Calculations on V<sub>3</sub>C (Pnma) with GFN1-xTB (tight binding) (remark: doubtful: it relaxed to a cell whose proportions differ from the given one's by over 8%) yield a relative total energy (Cmcm phase taken as zero) of -41.89 meV atom⁻¹.
Calculations on Cd<sub>3</sub>ZnTe<sub>4</sub> (C2/m) with PBEsol yield a formation energy from the elements of -0.2 eV per atom.
Calculations on Ni<sub>2</sub>CuAl<sub>3</sub> (P3m1) with r2SCAN+rVV10 yield an average volume per atom of 13 Å^3/atom.
With LDA, we obtain for Hf<sub>6</sub>NiBi<sub>2</sub> (P-62m) an average volume per atom of 20 Å^3/atom.